Relaxed structures from a DFT study of Si on Ga's site at the As core of the Lomer edge dislocation in GaAs (F-43m)

They can include metastable forms and reference structures, such as a clean host or a free molecule. Learned potentials proposed many of the starting structures, and made any amorphous part.

The defect in the dipole's cell (As280Ga279Si, charge -1), relaxed in r2SCAN:
560
Lattice="19.9079 -20.1493 -2.0116 19.9108 20.1493 1.9971 0 0 16.0337" pbc="T T T"
Ga 19.95 -18.001 -0.009
As 22.044 -16.565 -0.01
As 18.086 -16.493 -0.006
Ga 24.435 -12.288 -0.01
Ga 20.45 -12.241 -0.007
Ga 16.547 -12.143 -0.006
Ga 12.623 -11.991 -0.009
As 26.511 -10.895 -0.011
As 18.533 -10.754 -0.007
As 22.462 -10.806 -0.008
As 10.615 -10.675 -0.005
As 14.631 -10.688 -0.01
Ga 8.632 -6.673 -0.002
Ga 12.599 -6.673 -0.004
Ga 16.5 -6.564 -0.006
Ga 20.374 -6.475 -0.007
Ga 24.392 -6.466 -0.008
Ga 28.487 -6.397 -0.01
Ga 32.568 -6.4 -0.011
As 10.615 -5.362 -0.004
As 6.726 -5.223 -0.003
As 14.505 -5.225 -0.005
As 18.358 -5.039 -0.006
As 22.325 -5.028 -0.008
As 26.371 -4.979 -0.007
As 34.682 -4.982 -0.014
As 30.528 -4.882 -0.009
Ga 9.398 -1.238 -0.003
Ga 11.833 -1.239 -0.003
Ga 5.551 -0.821 -0.002
Ga 15.679 -0.822 -0.006
Ga 1.538 -0.739 0
Ga 19.69 -0.741 -0.008
Ga 23.719 -0.706 -0.004
Ga 37.317 -0.698 -0.016
Ga 27.746 -0.627 -0.034
Ga 33.259 -0.64 -0.015
As 19.553 -19.402 1.995
Ga 18.307 -15.084 1.998
Ga 22.26 -15.142 1.994
As 20.339 -13.66 1.998
As 24.347 -13.741 1.994
As 16.477 -13.521 1.997
Ga 18.534 -9.36 1.997
Ga 22.465 -9.361 1.997
Ga 26.506 -9.405 1.993
Ga 10.616 -9.331 2.001
Ga 14.624 -9.338 1.995
As 8.605 -8.018 2.001
As 12.624 -8.017 1.999
As 16.577 -7.937 1.997
As 20.475 -7.899 1.997
As 24.474 -7.927 1.996
As 28.509 -7.892 1.994
Ga 10.616 -4.03 2.001
Ga 6.843 -3.862 2.002
Ga 14.389 -3.863 1.999
Ga 18.164 -3.625 1.998
Ga 22.136 -3.595 1.996
Ga 26.241 -3.508 1.989
Ga 34.819 -3.52 1.989
Ga 30.531 -3.374 1.99
As 8.791 -2.513 2.001
As 12.44 -2.514 2.001
As 5.119 -2.214 2.003
As 16.113 -2.214 1.999
As 20.051 -2.146 1.997
As 24.064 -2.119 2
As 36.987 -2.118 1.989
As 28.23 -1.988 1.979
As 32.827 -2.015 1.993
Ga 8.184 1.908 2.002
Ga 13.048 1.908 2
Ga 4.055 2.1 2.004
Ga 17.176 2.099 1.998
Ga 21.185 2.146 2.002
Ga 25.09 2.213 2.005
Ga 35.948 2.211 1.994
Ga 28.776 2.693 2.008
Ga 32.261 2.666 1.993
As 10.617 3.102 2
As 6.242 3.466 2.002
As 14.99 3.465 1.999
As 19.095 3.583 2
As 23.047 3.657 1.999
As 26.749 3.931 2.007
As 34.284 3.924 1.992
As 30.527 4.266 2.005
Ga 8.602 7.712 2.001
Ga 12.634 7.711 2
Ga 16.709 7.858 1.999
Ga 20.692 7.909 1.996
Ga 24.599 8.001 1.993
Ga 28.51 8.174 2.003
As 10.618 9.233 2.001
As 14.633 9.252 2.001
As 18.681 9.341 1.997
As 22.612 9.391 1.993
As 26.501 9.471 1.994
Ga 24.641 13.589 1.995
Ga 16.752 13.681 1.999
Ga 20.767 13.676 1.997
As 18.817 15.122 1.998
As 22.782 15.113 1.996
Ga 19.951 -18.001 3.999
As 22.045 -16.565 3.998
As 18.086 -16.494 4.002
Ga 24.435 -12.288 3.998
Ga 20.452 -12.24 4.002
Ga 16.547 -12.143 4.001
Ga 12.631 -11.98 4.004
As 26.511 -10.894 3.998
As 18.534 -10.754 4.001
As 22.463 -10.805 4.002
As 10.615 -10.675 4.005
As 14.638 -10.68 4.003
Ga 8.632 -6.675 4.006
Ga 12.599 -6.674 4.003
Ga 16.498 -6.568 4.003
Ga 20.375 -6.474 4.001
Ga 24.396 -6.461 3.997
Ga 28.488 -6.393 3.998
Ga 32.567 -6.397 3.997
As 10.615 -5.364 4.005
As 6.726 -5.225 4.006
As 14.505 -5.225 4.003
As 18.357 -5.04 4.002
As 22.326 -5.026 4
As 26.376 -4.97 3.996
As 34.682 -4.98 3.994
As 30.527 -4.876 3.996
Ga 9.399 -1.238 4.005
Ga 11.833 -1.239 4.005
Ga 5.552 -0.821 4.007
Ga 15.678 -0.822 4.003
Ga 1.539 -0.739 4.008
Ga 19.691 -0.741 4.001
Ga 23.729 -0.699 4.004
Ga 37.32 -0.698 3.993
Ga 27.786 -0.63 3.997
Ga 33.259 -0.631 3.997
As 7.75 0.528 4.006
As 13.481 0.527 4.004
As 3.678 0.696 4.008
As 17.553 0.696 4.002
As 21.585 0.746 4.004
As 25.606 0.837 4.002
As 35.442 0.835 3.996
As 29.279 1.328 3.992
As 31.768 1.327 3.993
Ga 10.616 4.628 4.005
Ga 6.405 4.908 4.006
Ga 14.828 4.907 4.003
Ga 18.879 5.007 4.004
Ga 22.828 5.068 4.003
Ga 26.67 5.309 4.011
Ga 34.374 5.299 3.997
Ga 30.524 5.574 4.008
As 8.583 6.207 4.005
As 12.65 6.207 4.004
As 16.794 6.406 4.005
As 20.798 6.49 4.001
As 24.656 6.633 4.003
As 28.513 6.833 4
As 32.535 6.831 3.998
Ga 10.619 10.739 4.005
Ga 14.639 10.741 4.005
Ga 18.677 10.787 4.001
Ga 22.609 10.789 3.998
Ga 26.512 10.818 4
As 16.669 12.22 4.003
As 20.667 12.248 4
As 24.561 12.217 3.999
As 12.636 12.254 4.006
Ga 22.977 16.527 4
Ga 19.007 16.555 4.002
As 21.091 18.004 4.001
As 19.553 -19.402 6.004
Ga 18.306 -15.084 6.005
Ga 22.26 -15.142 6.003
As 20.339 -13.661 6.005
As 24.347 -13.741 6.002
As 16.477 -13.52 6.005
Ga 18.534 -9.359 6.005
Ga 22.468 -9.357 6.005
Ga 26.506 -9.403 6.001
Ga 10.616 -9.331 6.008
Ga 14.625 -9.338 6.011
As 8.606 -8.018 6.011
As 12.625 -8.017 6.008
As 16.577 -7.937 6.009
As 20.475 -7.899 6.005
As 24.477 -7.922 6.004
As 28.509 -7.89 6.002
Ga 10.616 -4.03 6.008
Ga 6.843 -3.862 6.009
Ga 14.389 -3.863 6.008
Ga 18.164 -3.625 6.006
Ga 22.137 -3.594 6.004
Ga 26.238 -3.517 6.005
Ga 34.818 -3.52 5.998
Ga 30.529 -3.377 6.001
As 8.791 -2.513 6.008
As 12.44 -2.515 6.009
As 5.119 -2.214 6.011
As 16.112 -2.215 6.007
As 20.05 -2.147 6.005
As 24.065 -2.119 6.007
As 36.988 -2.119 5.997
As 28.227 -2.011 6.001
As 32.828 -2.016 6.001
Ga 8.184 1.908 6.01
Ga 13.047 1.908 6.008
Ga 4.055 2.099 6.012
Ga 17.175 2.099 6.006
Ga 21.186 2.147 6.007
Ga 25.096 2.215 6.003
Ga 35.947 2.212 6
Ga 28.785 2.669 6.007
Ga 32.261 2.666 5.998
As 10.616 3.102 6.009
As 6.242 3.466 6.01
As 14.989 3.465 6.008
As 19.094 3.583 6.008
As 23.048 3.657 6.004
As 26.761 3.925 6.005
As 34.283 3.924 5.999
As 30.523 4.262 6.002
Ga 8.602 7.712 6.01
Ga 12.632 7.712 6.009
Ga 16.706 7.859 6.009
Ga 20.688 7.911 6.005
Ga 24.589 8.013 6.006
Ga 28.508 8.172 6.003
As 10.617 9.234 6.01
As 14.631 9.252 6.01
As 18.678 9.343 6.006
As 22.603 9.399 6.006
As 26.5 9.471 6.004
Ga 24.641 13.587 6.004
Ga 16.752 13.682 6.007
Ga 20.768 13.673 6.006
As 18.818 15.121 6.006
As 22.782 15.112 6.004
Ga 19.95 -18.001 8.008
As 22.045 -16.565 8.007
As 18.086 -16.494 8.01
Ga 24.435 -12.288 8.006
Ga 20.451 -12.24 8.009
Ga 16.547 -12.143 8.008
Ga 12.623 -11.992 8.017
As 26.511 -10.895 8.005
As 18.533 -10.753 8.009
As 22.462 -10.805 8.008
As 10.616 -10.675 8.014
As 14.631 -10.688 8.016
Ga 8.632 -6.672 8.013
Ga 12.599 -6.673 8.012
Ga 16.5 -6.564 8.011
Ga 20.376 -6.474 8.009
Ga 24.396 -6.461 8.01
Ga 28.487 -6.393 8.007
Ga 32.567 -6.396 8.006
As 10.615 -5.362 8.013
As 6.726 -5.223 8.014
As 14.506 -5.224 8.012
As 18.359 -5.038 8.011
As 22.326 -5.026 8.008
As 26.375 -4.97 8.014
As 34.682 -4.98 8.003
As 30.527 -4.876 8.007
Ga 9.399 -1.238 8.013
Ga 11.833 -1.239 8.013
Ga 5.552 -0.821 8.015
Ga 15.678 -0.822 8.011
Ga 1.539 -0.739 8.016
Ga 19.691 -0.741 8.009
Ga 23.729 -0.699 8.01
Ga 37.32 -0.698 8.001
Ga 27.786 -0.63 8.006
Ga 33.259 -0.631 8.005
As 7.75 0.528 8.014
As 13.481 0.527 8.012
As 3.678 0.696 8.016
As 17.553 0.696 8.009
As 21.585 0.745 8.01
As 25.606 0.837 8.004
As 35.443 0.835 8.003
As 29.279 1.328 8.02
As 31.768 1.328 8.003
Ga 10.617 4.628 8.013
Ga 6.405 4.908 8.014
Ga 14.828 4.907 8.012
Ga 18.879 5.006 8.012
Ga 22.828 5.068 8.006
Ga 26.67 5.308 7.999
Ga 34.374 5.299 8.001
Ga 30.524 5.574 7.996
As 8.583 6.207 8.014
As 12.65 6.207 8.013
As 16.794 6.406 8.013
As 20.798 6.49 8.009
As 24.656 6.633 8.008
As 28.513 6.833 8.005
As 32.535 6.831 8.005
Ga 10.618 10.741 8.014
Ga 14.638 10.742 8.014
Ga 18.677 10.788 8.011
Ga 22.609 10.789 8.013
Ga 26.512 10.818 8.007
As 16.669 12.221 8.011
As 20.667 12.249 8.012
As 24.561 12.218 8.009
As 12.636 12.257 8.014
Ga 22.978 16.527 8.009
Ga 19.007 16.554 8.011
As 21.091 18.004 8.01
As 19.551 -19.401 10.012
Ga 18.307 -15.084 10.014
Ga 22.26 -15.142 10.011
As 20.339 -13.66 10.013
As 24.347 -13.741 10.01
As 16.478 -13.519 10.013
Ga 18.534 -9.359 10.014
Ga 22.465 -9.361 10.013
Ga 26.506 -9.405 10.009
Ga 10.615 -9.327 10.016
Ga 14.626 -9.335 10.015
As 8.605 -8.015 10.018
As 12.625 -8.016 10.016
As 16.578 -7.935 10.015
As 20.475 -7.899 10.013
As 24.474 -7.928 10.011
As 28.509 -7.892 10.009
Ga 10.615 -4.029 10.017
Ga 6.843 -3.861 10.018
Ga 14.389 -3.862 10.016
Ga 18.164 -3.624 10.015
Ga 22.136 -3.595 10.012
Ga 26.24 -3.508 10.021
Ga 34.819 -3.521 10.008
Ga 30.531 -3.375 10.013
As 8.791 -2.513 10.017
As 12.44 -2.514 10.018
As 5.119 -2.213 10.019
As 16.113 -2.214 10.016
As 20.051 -2.145 10.014
As 24.064 -2.119 10.014
As 36.987 -2.118 10.005
As 28.23 -1.988 10.024
As 32.827 -2.016 10.009
Ga 8.184 1.908 10.018
Ga 13.048 1.908 10.016
Ga 4.055 2.099 10.02
Ga 17.176 2.099 10.013
Ga 21.185 2.145 10.012
Ga 25.09 2.213 10.002
Ga 35.948 2.211 10.006
Ga 28.776 2.693 10.005
Ga 32.262 2.666 10.002
As 10.617 3.102 10.018
As 6.242 3.466 10.019
As 14.99 3.465 10.016
As 19.095 3.583 10.016
As 23.046 3.657 10.009
As 26.75 3.93 10.003
As 34.284 3.924 10.006
As 30.528 4.266 9.999
Ga 8.602 7.712 10.018
Ga 12.633 7.711 10.017
Ga 16.709 7.858 10.017
Ga 20.692 7.909 10.014
Ga 24.6 8.001 10.018
Ga 28.51 8.175 10.003
As 10.618 9.233 10.017
As 14.633 9.252 10.018
As 18.681 9.342 10.015
As 22.612 9.391 10.018
As 26.501 9.471 10.013
Ga 24.641 13.589 10.012
Ga 16.752 13.682 10.016
Ga 20.767 13.676 10.015
As 18.817 15.123 10.016
As 22.782 15.113 10.013
Ga 19.947 -18.001 12.016
As 22.042 -16.565 12.015
As 18.082 -16.492 12.018
Ga 24.435 -12.288 12.015
Ga 20.451 -12.241 12.018
Ga 16.547 -12.143 12.018
Ga 12.628 -11.98 12.021
As 26.512 -10.895 12.014
As 18.533 -10.754 12.018
As 22.462 -10.806 12.017
As 10.616 -10.67 12.021
As 14.636 -10.682 12.02
Ga 8.632 -6.672 12.022
Ga 12.599 -6.673 12.02
Ga 16.5 -6.565 12.02
Ga 20.374 -6.475 12.017
Ga 24.392 -6.467 12.015
Ga 28.487 -6.397 12.015
Ga 32.568 -6.4 12.013
As 10.615 -5.362 12.021
As 6.726 -5.223 12.023
As 14.505 -5.224 12.02
As 18.358 -5.039 12.019
As 22.325 -5.028 12.016
As 26.371 -4.979 12.018
As 34.682 -4.982 12.01
As 30.528 -4.882 12.013
Ga 9.399 -1.238 12.021
Ga 11.833 -1.239 12.022
Ga 5.551 -0.821 12.024
Ga 15.679 -0.822 12.02
Ga 1.538 -0.739 12.025
Ga 19.69 -0.741 12.019
Ga 23.718 -0.706 12.018
Ga 37.317 -0.697 12.01
Ga 27.747 -0.626 12.037
Ga 33.259 -0.641 12.017
As 7.749 0.528 12.023
As 13.482 0.527 12.02
As 3.677 0.697 12.025
As 17.554 0.696 12.018
As 21.586 0.746 12.018
As 25.594 0.836 12.008
As 35.438 0.839 12.012
As 31.77 1.332 12.015
Ga 10.618 4.628 12.022
Ga 6.405 4.908 12.023
Ga 14.831 4.907 12.021
Ga 18.886 5.004 12.021
Ga 22.835 5.063 12.014
Ga 26.695 5.3 11.999
Ga 34.378 5.298 12.006
Ga 30.51 5.569 11.991
As 8.584 6.207 12.022
As 12.652 6.206 12.021
As 16.799 6.405 12.022
As 20.806 6.488 12.018
As 24.672 6.618 12.029
As 28.515 6.843 12.016
As 32.528 6.818 12.025
Ga 10.619 10.739 12.022
Ga 14.639 10.741 12.022
Ga 18.678 10.787 12.019
Ga 22.608 10.791 12.018
Ga 26.513 10.82 12.015
As 16.67 12.22 12.02
As 20.667 12.25 12.019
As 24.561 12.218 12.016
As 12.637 12.254 12.021
Ga 22.978 16.527 12.017
Ga 19.007 16.556 12.02
As 21.09 18.005 12.018
As 29.263 1.363 12.058
As 19.551 -19.401 14.02
Ga 18.306 -15.084 14.023
Ga 22.26 -15.142 14.019
As 20.339 -13.661 14.022
As 24.347 -13.741 14.019
As 16.478 -13.519 14.023
Ga 18.534 -9.36 14.022
Ga 22.465 -9.361 14.022
Ga 26.506 -9.406 14.018
Ga 10.615 -9.328 14.027
Ga 14.626 -9.335 14.024
As 8.605 -8.015 14.027
As 12.625 -8.016 14.025
As 16.578 -7.935 14.024
As 20.475 -7.9 14.022
As 24.474 -7.927 14.02
As 28.509 -7.893 14.019
Ga 10.615 -4.029 14.026
Ga 6.843 -3.861 14.027
Ga 14.388 -3.863 14.025
Ga 18.163 -3.625 14.023
Ga 22.132 -3.597 14.021
Ga 26.227 -3.524 14.022
Ga 34.821 -3.524 14.015
Ga 30.533 -3.386 14.019
As 8.791 -2.512 14.026
As 12.44 -2.514 14.026
As 5.118 -2.213 14.028
As 16.112 -2.214 14.024
As 20.049 -2.146 14.022
As 24.06 -2.121 14.024
As 36.986 -2.118 14.014
As 28.218 -2.017 14.018
As 32.826 -2.023 14.018
Ga 8.184 1.908 14.027
Ga 13.053 1.908 14.025
Ga 4.054 2.1 14.029
Ga 17.188 2.099 14.023
Ga 21.213 2.146 14.024
Ga 25.116 2.19 14.02
Ga 35.944 2.211 14.017
Si 28.83 2.687 14.022
Ga 32.28 2.651 14.014
As 10.619 3.102 14.026
As 6.241 3.466 14.027
As 14.998 3.464 14.024
As 19.113 3.581 14.025
As 23.084 3.659 14.021
As 26.825 3.893 14.021
As 34.283 3.934 14.016
As 30.514 4.246 14.019
Ga 8.603 7.712 14.026
Ga 12.634 7.711 14.025
Ga 16.709 7.858 14.025
Ga 20.692 7.908 14.022
Ga 24.596 8.009 14.022
Ga 28.51 8.18 14.019
As 10.618 9.233 14.026
As 14.633 9.252 14.026
As 18.681 9.341 14.022
As 22.609 9.395 14.022
As 26.501 9.474 14.02
Ga 24.641 13.589 14.021
Ga 16.753 13.681 14.024
Ga 20.767 13.676 14.023
As 18.817 15.122 14.024
As 22.782 15.113 14.021
As 7.75 0.528 16.031
As 13.482 0.527 16.029
As 3.677 0.697 16.033
As 17.554 0.696 16.027
As 21.586 0.746 16.03
As 25.594 0.837 16.032
As 35.439 0.839 16.022
As 31.769 1.332 16.014
As 29.262 1.364 15.988
Ga 10.618 4.628 16.03
Ga 6.405 4.908 16.031
Ga 14.831 4.907 16.028
Ga 18.886 5.005 16.028
Ga 22.836 5.063 16.028
Ga 26.695 5.3 16.044
Ga 34.378 5.298 16.026
Ga 30.51 5.57 16.047
As 8.584 6.207 16.03
As 12.652 6.206 16.029
As 16.799 6.405 16.029
As 20.806 6.488 16.025
As 24.672 6.618 16.016
As 28.515 6.843 16.023
As 32.529 6.818 16.011
Ga 10.619 10.739 16.03
Ga 14.639 10.741 16.03
Ga 18.678 10.787 16.027
Ga 22.608 10.791 16.026
Ga 26.513 10.82 16.026
As 16.67 12.219 16.028
As 20.667 12.249 16.027
As 24.561 12.218 16.025
As 12.637 12.254 16.03
Ga 22.977 16.527 16.026
Ga 19.007 16.556 16.028
As 21.09 18.005 16.026
